compound	symmetry	case	method	result
TiCo6Si5	Cmmm	at 6 GPa	DFT-r2SCAN	cell parameter a 3.904 Å; b lattice parameter 11.79 Å; c-axis length 5.551 Å; density ρ 7.047 g cm⁻³; mean NN distance 2.361 Å
monoclinic GaZnLiRh	Pm	-	DFT-r2SCAN	cell parameter a 4.936 Å; b lattice parameter 4.203 Å; c-axis length 5.318 Å; density ρ 7.426 g cm⁻³; mean NN distance 2.476 Å; angle between the a and c axes of the conventional cell 96.84 degrees
monoclinic GaAlO3	C2/c	+1.6% isotropic strain within the (001) plane	DFT-r2SCAN	cell parameter a 9.498 Å; b lattice parameter 8.614 Å; c-axis length 4.958 Å; density ρ 4.802 g cm⁻³; mean NN distance 1.854 Å; shortest Ga–X distance (X in the first shell) 1.824 Å
tetragonal In5LiS4Se4	P-42m	-	DFT-r2SCAN	cell parameter a 5.698 Å; c-axis length 11.60 Å; density ρ 4.519 g cm⁻³; mean NN distance 2.501 Å; shortest Li–X distance (X in the first shell) 2.443 Å; d_max from Li to its first coordination shell 2.443 Å